First-principles data

formula; symmetry; system; lab value; method; remark; result
RhCoPt2(11-20) slab; R-3m, #166; film 8.1 angstroms in thickness; -; HSE; -; "electronic DOS in a window of about ±0.2 eV centered on the Fermi energy 0.398 states/eV per atom; spin polarization near the Fermi level -46.22 %; largest atomic spin magnetic moment 2.438 μ_B"
Ca6Zn5Sn(100) slab; Immm, #71; film 7.7 angstroms in thickness; -; GGA-PBEsol; -; surface energy γ 0.76 J/m²
AlAsO4; Cmmm; (100) surface, 6.0 Å film; -; r²SCAN; -; E_vac − E_CBM 8.01 eV
Mg4HfSnO8; F-43m, #216; indium atom occupying a tin lattice site (InSn), 1 of 4 replaced; -; r2SCAN+D3(BJ); -; ΔE_sub 2.62 eV
Ca2Rh4AlSi3; C222; Sb substituting for Si (4-fold site), 1 in 9; -; optB88-vdW; -; electronic DOS in a window of about ±0.4 eV centered on the Fermi energy 0.444 states/eV per atom
PtAs; P-3m1, #164; -; -; GGA-PBEsol; -; electronic DOS in a window of about ±0.4 eV centered on the Fermi energy 0.399 states/eV per atom
La4SbTe2Se; P2/m; -; -; PET-MAD-S 1.6 (machine-learned potential); -; V/N 32.8 Å3/atom
germanium diselenide; C2/m, #12; iodine atom occupying a selenium lattice site (ISe), 1 of 24 replaced; undoped GeSe2 (amorphous): optical gap 2.25 eV; rVV10; -; "theoretical largest eigenvalue gap in the neighborhood of the Fermi level 0.247 eV; theoretical HOMO-LUMO gap 0.000 eV"
D022 niobium trialuminide; -; copper atom occupying an aluminum lattice site (CuAl) (site 2 of 2), 1 of 27 replaced; -; r²SCAN; -; ΔE_sub 0.80 eV
SrCuNiF6; C2, #5; neutral interstitial copper (Cu_i), supercell size: 27 atoms, reference: pure elements; -; HSE; doubtful: it includes the strain energy of another functional's geometry; E_f 2.46 eV
Ga2AlP2As; Pmm2; neutral Ga vacancy (site 4 of 4), 24-atom cell; -; rMS-RPBEl; doubtful: the moment doesn't fit the electron count, so bands are partly filled on this k-mesh; "net magnetic moment of the simulation cell (spin only) 1.242 μ_B; largest atomic spin magnetic moment 0.152 μ_B"
Pt4PdNi5; P4/mmm, #123; -; -; GGA-PBEsol; -; "elastic tensor component C13 195.3 GPa; elastic tensor component C33 300.0 GPa; elastic tensor component C44 133.8 GPa; largest atomic spin magnetic moment 0.748 μ_B; Poisson's ratio from the Hill-averaged bulk and shear moduli 0.317; longitudinal sound speed in the polycrystalline material 4.962 km s⁻¹"
Sr5Ga2Bi; Fmmm, #69; silicon atom occupying a gallium lattice site (SiGa), 1 of 8 replaced; -; HSE; -; electronic DOS in a window of about ±0.4 eV centered on the Fermi energy 0.647 states/eV per atom
CsNaZnS2; -; (001)-oriented film, thickness ≈ 8 Å, indices referred to the ordered cell, O substituted for the outermost S; -; GGA-PBEsol; -; "average distance from each atom to its closest neighbor 2.296 angstrom; height difference Δz between the highest and lowest atoms 5.734 angstrom; nearest-neighbour distance from a substitution site to the rest of the slab 1.811 angstrom"
MgTiGa2; P4/mmm, #123; neutral antisite titanium on the gallium sublattice (TiGa), simulation box of 32 atoms; -; GGA-PBEsol; -; electronic DOS in a window of about ±0.4 eV centered on the Fermi energy 0.495 states/eV per atom
MgAu5Al; P4/mmm, #123; -; -; OFR2; -; electronic DOS in a window of about ±0.4 eV centered on the Fermi energy 0.284 states/eV per atom
Mg7In; C2/m, #12; neutral nitrogen interstitial (N_i), Mg-rich limit, 32-atom supercell; -; GGA-PBEsol; -; E_f -0.69 eV
Fe7Co; Pmmm, #47; neutral missing iron atom (VFe) (site 1 of 5), Co-rich limit, 32-atom supercell; -; PET-OMat-S (machine-learned potential); -; E_f 2.23 eV
Mg3RuO6; R-3, #148; -; -; r²SCAN; -; "electronic DOS in a window of about ±0.4 eV centered on the Fermi energy 0.289 states/eV per atom; spin polarization near the Fermi level 98.64 %; largest atomic spin magnetic moment 1.403 μ_B"
PtNi2Cu3Al6; Fmm2, #42; gold atom occupying a copper lattice site (AuCu) (next to 8 Al, 4 Cu and 2 Ni), 1 of 6 replaced; -; AM05; -; electronic DOS in a window of about ±0.4 eV centered on the Fermi energy 0.245 states/eV per atom
U2Ru2Sn(100) slab; P4/mbm, #127; film 11.2 angstroms in thickness; -; HSE; doubtful: it includes the strain energy of another functional's geometry; surface energy γ 1.71 J/m²
L12 Pt3In; Pm-3m; -; -; LAK; -; electronic DOS in a window of about ±0.4 eV centered on the Fermi energy 0.691 states/eV per atom
SnBiSbTe4; P2/m, #10; -; -; r2SCAN+rVV10; -; theoretical energy gap 0.52 eV
CaMgCu; P21/c; Sn substituting for Mg, 1 in 8; -; optB88-vdW; doubtful: it includes the strain energy of another functional's geometry; ΔE_sub -0.79 eV
Ge5Si; P31m; Al substituting for Si, 1 in 6; -; DFT-LDA; -; theoretical HOMO-LUMO gap 0.000 eV
GaAl5As2Sb4; P3m1, #156; neutral missing arsenic atom (VAs) (site 2 of 2), supercell size: 48 atoms, reference: pure elements; -; HSE; doubtful: it includes the strain energy of another functional's geometry; E_f 4.33 eV
MgZnGa(110) slab; C2/m, #12; film 11.1 angstroms in thickness; -; r2SCAN+SOC; -; work function φ 4.44 eV
Ba2ZnNAs(010) slab; P21/m, #11; film 6.2 angstroms in thickness; -; r²SCAN; -; E_vac − E_CBM 2.55 eV
Pt4PdS8; R-3m, #166; neutral missing sulfur atom (VS) (3-fold site), simulation box of 26 atoms; -; r2SCAN-L; -; electronic DOS in a window of about ±0.4 eV centered on the Fermi energy 0.364 states/eV per atom
Sc4AsPSb2; P4/mmm, #123; -; -; mBEEF; -; electronic DOS in a window of about ±0.4 eV centered on the Fermi energy 0.130 states/eV per atom
Cd4ZnSeTe4; R3m; (11-20) surface, 8.9 Å film; -; GGA-PBEsol; -; E_vac − E_CBM 3.95 eV
tantalum tetratelluride; C2/c, #15; scandium atom occupying a tantalum lattice site (ScTa), 1 of 6 replaced; -; HSE; doubtful; ΔE_sub -2.11 eV